Simulation summary

## Ag2MgTiS4 (I-4), at 300 K
r2SCAN results
frequency below which heat is carried in 100 nm grains (50%): 30 cm-1
frequency below which heat is carried in 100 nm grains (90%): 127 cm-1

## Bi3O4Cl (C2/c, monoclinic), at 300 K
r2SCAN results
frequency below which heat is carried in 100 nm grains (50%): 43 cm-1
frequency below which heat is carried in 100 nm grains (90%): 310 cm-1

## half-Heusler VRuSb, at 600 K
r2SCAN results
frequency below which heat is carried in 100 nm grains (50%): 86 cm-1
frequency below which heat is carried in 100 nm grains (90%): 210 cm-1

## Ca3NF3 (Pm-3m, cubic), at 600 K
r2SCAN results
frequency below which heat is carried in 100 nm grains (50%): 135 cm-1
frequency below which heat is carried in 100 nm grains (90%): 308 cm-1

## TiFeRuSn (F-43m, cubic), at 600 K
r2SCAN results
frequency below which heat is carried in 100 nm grains (50%): 108 cm-1
frequency below which heat is carried in 100 nm grains (90%): 242 cm-1

## FeSiP3O11 (R-3c, rhombohedral), at 600 K
r2SCAN+U results
frequency below which heat is carried in 100 nm grains (50%): 67 cm-1
frequency below which heat is carried in 100 nm grains (90%): 328 cm-1

## BiCu2O2(PO4) (Pnma, orthorhombic), at 600 K
r2SCAN results
frequency below which heat is carried in 100 nm grains (50%): 81 cm-1
frequency below which heat is carried in 100 nm grains (90%): 468 cm-1

## NaLuP2S6 (P-1, triclinic), at 300 K
r2SCAN results
frequency below which heat is carried in 100 nm grains (50%): 33 cm-1
frequency below which heat is carried in 100 nm grains (90%): 143 cm-1

## ScHfTaO6 (P4_2nm, tetragonal), at 600 K
r2SCAN results
frequency below which heat is carried in 100 nm grains (50%): 89 cm-1
frequency below which heat is carried in 100 nm grains (90%): 262 cm-1

## SrPtRuO6 (P312, trigonal), at 600 K
r2SCAN results
frequency below which heat is carried in 100 nm grains (50%): 67 cm-1
frequency below which heat is carried in 100 nm grains (90%): 161 cm-1

## KGdTe4 (P4/nbm, tetragonal), at 300 K
r2SCAN+rVV10 results
frequency below which heat is carried in 100 nm grains (50%): 41 cm-1
frequency below which heat is carried in 100 nm grains (90%): 89 cm-1

## ScSeS (C2/m, monoclinic), at 300 K
r2SCAN results
frequency below which heat is carried in 100 nm grains (50%): 74 cm-1
frequency below which heat is carried in 100 nm grains (90%): 196 cm-1

## CaNiCoF6 (P4_2nm, tetragonal), at 300 K
r2SCAN+U results
frequency below which heat is carried in 100 nm grains (50%): 88 cm-1
frequency below which heat is carried in 100 nm grains (90%): 244 cm-1

## Ca2LuRuO6 (P2_1/c, monoclinic), at 300 K
r2SCAN results
frequency below which heat is carried in 100 nm grains (50%): 74 cm-1
frequency below which heat is carried in 100 nm grains (90%): 221 cm-1

## LaZr2F11 (Ibam, orthorhombic), at 300 K
r2SCAN results
frequency below which heat is carried in 100 nm grains (50%): 85 cm-1
frequency below which heat is carried in 100 nm grains (90%): 292 cm-1

## calcite-type ytterbium borate, at 300 K
r2SCAN results
frequency below which heat is carried in 100 nm grains (50%): 78 cm-1
frequency below which heat is carried in 100 nm grains (90%): 181 cm-1